First-principles data

Q: What does HSE12s give for the point defect Ga_Al in a sheet of AlAsSiS (substituted fraction x = 1/12)?
A: The theoretical widest gap near the Fermi level is 2.510 eV and the theoretical gap between filled and empty levels is 2.510 eV.

Task: estimate the PBEsol result for the point defect V_Sr (q = 0) (11-fold site) in Sr6PtBi2 (P-62m) (27-atom host supercell, chemical potentials taken from the elemental phases).
Answer: defect formation energy 1.19 eV